{"formula": "titanium diffusion along the (11-24)[1-100] symmetric tilt grain boundary in hexagonal close-packed ruthenium", "xc": "GGA-PBEsol", "remark": "the same calculation in r2SCAN missed its lab check", "ΔE for moving the solute from its most stable bulk Ru site to the segregation site (negative = downhill) [eV]": -0.43}